Simulation summary

At the DFT-HSE06 level, Cu$_2$Al$_3$ (P-3m1, No. 164) (-1% strain applied along the [11-20] axis) shows a lowest optical phonon at the zone centre (negative if imaginary) of 121.9 cm⁻¹. At the DFT-HSE06 level, RuPtAl$_2$ (P4/mmm, No. 123) shows a formation energy of -1.2 eV per atom. According to DFT-PBEsol, Hf2NbV5S12 (P1) (remark: without LO-TO splitting) has a highest zone-center phonon frequency of 436 cm⁻¹. At the DFT-r2SCAN level, Mg$_5$ZnO$_6$ (P-6m2, No. 187) (pressurized to 2 GPa) shows a mean lattice thermal conductivity at 300 K of 32.31 W/(m K), a lattice thermal conductivity across the c axis at 300 K of 31.20 W/(m K), a lattice thermal conductivity along the c axis at 300 K of 34.53 W/(m K) and a mean lattice thermal conductivity at 300 K with a single isotope of each element of 33.83 W/(m K). At the TASK level, Li2ZnPbO4 (I-42m) shows a mean electron effective mass of 0.41 electron masses. At the r2SCAN+rVV10 level, SnTiO$_3$ (P2$_1$/m, No. 11) (biaxially strained by +2.4% in the (010) plane) shows a lowest optical phonon at the zone centre (negative if imaginary) of 59.23 cm⁻¹. According to DFT-HSE06, Mg$_2$Au$_3$Zn$_3$ (Amm2, No. 38) has a computed band gap of 0.0 eV. According to r2SCAN+D3(BJ), WSTe (R3m, No. 160) has a volume of 22 Å³ per atom. According to r2SCAN+SOC, AuSiAs (R3m, No. 160) has a computed band gap of 0.8 eV. At the r2SCAN+rVV10 level, Co4GaSn3 (Pmmm) shows a computed band gap of 0.0 eV. According to GFN1-xTB (tight binding), In5NP4 (Imm2) (remark: without LO-TO splitting) has a highest zone-center phonon frequency of 407 cm⁻¹. According to r2SCAN+rVV10, RaGa$_2$H$_6$ (R3m, No. 160) has a formation energy of -0.1 eV per atom. According to WC, Sn$_2$CrMoS$_8$ (P3m1, No. 156) (remark: not the ground state) has a density of states within about 0.4 eV of the Fermi level of 0.238 states/eV per atom, a spin polarisation near the Fermi level of 37.11 % and a largest spin moment on one atom of 2.214 μB. At the DFT-HSE06 level, SnCuGe (F-43m) shows a volume of 20 Å³ per atom. According to BLYP, Sn$_2$CuIn (P4/mmm, No. 123) has a volume of 26 Å³ per atom. At the LAK level, TiAg (Pmma, No. 51) (biaxially strained by -2.4% in the (010) plane) shows a net magnetic moment of 0.7 μB per atom. According to DFT-PBEsol, Rb2H2Te (C2/c) has a lowest optical phonon at the zone centre (negative if imaginary) of -109.7 cm⁻¹, a mean electronic relative permittivity of 3.658 and a long-wavelength refractive index (mean over directions) of 1.913. According to DFT-HSE06, Hf3TaN3 (R3m) (on the lattice of Hf3ZrN3) has a density of states within about 0.2 eV of the Fermi level of 0.251 states/eV per atom. At the DFT-PBEsol level, Ta$_3$Tl (P4/mmm, No. 123) (pressurized to 1.5 GPa) shows a volume of 18 Å³ per atom. At the DFT (LDA) level, CV$_2$ (P-3m1, No. 164) shows a lowest optical phonon at the zone centre (negative if imaginary) of 223.4 cm⁻¹. According to PBEsol+SOC, Zn2GeSiSb2As2 (C2) (remark: doubtful: it includes the strain energy of another functional's geometry) has a formation energy of 0.0 eV per atom. According to DFT-PBEsol, TaW$_3$N$_4$ (Amm2, No. 38) (remark: without LO-TO splitting) has a highest zone-center phonon frequency of 598 cm⁻¹. According to PET-OMAD-S (machine-learned potential), Pb$_4$CdSTe$_4$ (R-3m, No. 166) (biaxially strained by -1.6% in the (0001) plane) has an energy relative to the unstrained cell of 2.918 meV/atom and a mean in-plane stress, positive in tension of -0.953 GPa. At the DFT-r2SCAN level, CsKSe (P4$_2$/mmc, No. 131) shows a computed smallest direct gap of 2.135 eV.